{"compound": "Sn2CrTlSe6", "space_group": "P-31m", "method": "r2SCAN+rVV10", "formation energy [eV/atom]": -0.6}
{"compound": "Ga5Pd", "space_group": "I4/mcm", "method": "r2SCAN+rVV10", "formation energy [eV/atom]": -0.2}